{"compound": "HfCl₄ on hydroxylated m-ZrO₂(-111) (2.3 terminal OH, 2.3 bridging OH, 2.3 H₂O per nm²)", "system": "molecular adsorption, coverage 0.75 nm⁻²", "method": "ωB97M-V//r²SCAN+rVV10", "remark": "not checked against measurements; a bond of the surface opens", "adsorption energy (negative if bound) [eV]": -3.12}
{"compound": "RhCl(CO)₂(ads) on NH-precovered Rh(111) with a NH areal density of 6.0 × 10^14 cm⁻²", "system": "simulation cell of 1.01 nm² in the surface plane", "method": "rev-vdW-DF2", "remark": "this method missed its lab check on clean surfaces; the layer rearranges into a higher form than its reference, and a lower one may exist", "adsorption energy (negative if bound) [eV]": -3.15, "change in adsorption energy from the clean surface (positive if weaker) [eV]": 0.43}
{"compound": "F adatom on clean Au(111)", "system": "0.86/nm² coverage", "method": "r²SCAN+rVV10", "remark": "this method missed its lab check; the real surface's reconstruction is left out", "adsorption energy (negative if bound) [eV]": -2.96, "adsorption energy (against half a free F2 molecule) [eV]": -2.10}
{"compound": "CO on an initially clean TiO₂(101) surface, anatase polymorph", "system": "molecular adsorption, coverage 0.86 nm⁻²", "method": "ωB97M-V//r²SCAN+rVV10", "adsorption energy (negative if bound) [eV]": -0.46}
{"compound": "NF₃/β-Ga₂O₃(010) (clean surface)", "system": "molecular adsorption, coverage 0.73 nm⁻²", "method": "RPBE-D3//r²SCAN+rVV10", "remark": "not checked against measurements; the surface is metastable, as it has a lower form; at best metastable, as a reacted form is lower in r2SCAN+rVV10", "adsorption energy (negative if bound) [eV]": -0.13}
{"compound": "octafluorocyclobutane adsorbed on bare monoclinic HfO2(-111)", "system": "molecular adsorption, coverage 0.76 nm⁻²", "method": "r²SCAN+rVV10", "remark": "not checked against measurements", "adsorption energy (negative if bound) [eV]": -0.68}
{"compound": "HF/α-Al₂O₃(0001) adsorption system, fluorinated surface with 15.3 bridging fluorine atoms/nm²", "system": "molecular adsorption, coverage 0.73 nm⁻²", "method": "RPA@PBEsol//r²SCAN+rVV10", "remark": "not checked against measurements", "adsorption energy (negative if bound) [eV]": -0.08}
{"compound": "CH₃F adsorbate on the clean (0001) surface of cobalt", "system": "molecular adsorption, coverage 1.19 nm⁻²", "method": "rev-vdW-DF2", "remark": "the same calculation in r2SCAN+rVV10 missed its lab check", "adsorption energy (negative if bound) [eV]": -0.22}
{"compound": "H₂O on Cl-terminated Si₀.₅Ge₀.₅(100)-(2×1), with one Cl per dimer atom", "system": "molecular adsorption, coverage 0.82 nm⁻²", "method": "ωB97M-V//r²SCAN+rVV10", "remark": "not checked against measurements; one random arrangement of the alloy", "adsorption energy (negative if bound) [eV]": -0.57}
{"compound": "Zr(NMe2)4 adsorbed on bare Mo(110)", "system": "molecular adsorption, coverage 0.89 nm⁻²", "method": "rev-vdW-DF2", "remark": "the same calculation in r2SCAN+rVV10 missed its lab check", "adsorption energy (negative if bound) [eV]": -3.42}
{"compound": "NH₃ on the (101) surface of α-cristobalite SiO₂ carrying 4.9 NH₂ groups per nm²", "system": "molecular adsorption, coverage 0.61 nm⁻²", "method": "ωB97M-V//r²SCAN+rVV10", "remark": "not checked against measurements; the surface is metastable, as it has a lower form", "adsorption energy (negative if bound) [eV]": -0.41}
{"compound": "TiCl₄ on Al-terminated Al₃Ti(110)", "method": "optB88-vdW//rev-vdW-DF2", "remark": "the same calculation in rev-vdW-DF2 missed its lab check", "adsorption energy (negative if bound) [eV]": -2.37, "formation energy (against Ti(s), HCl(g) and H2(g)) [eV]": -7.43}